{"formula": "LaF3(0001)", "case": "reaction La* + 3 F* + N2H4(g) → La vacancy + LaF3(N2H4)(g) at a top La atom (originally bonded to 9 F), 1.33 nm² cell", "xc": "HSE06-D3(BJ)//r2SCAN+rVV10", "remark": "not checked against measurements", "overall ΔE per removed atom [eV]": 4.82}